First-principles data

wurtzite GaN, P-Mn pair (P_N–Mn_Ga), charge 0, spin 2, about C3v symmetry, nucleus: Ga with 4 N at 1.93 to 1.98 Å, 2.86 Å from the atom with the most spin, mean of 3 alike | PBEsol on HSE06 geometries (remark: the isotropic part lacks core polarization) | isotropic ⁶⁹Ga hyperfine coupling a: 9.14 MHz | axial ⁶⁹Ga hyperfine coupling b (A∥ = a + 2b): 0.72 MHz